Computed values

Q: What does r2SCAN+rVV10 give for EtSH adsorbed on GaN(10-10), with one OH on each top Ga and one H on each top N (coverage 1.01 per nm², intact)?
A: The shortest H-bond distance r(H···O), adsorbate S-H donor is 2.01 Å and the largest S-H bond length change upon adsorption is 0.012 Å.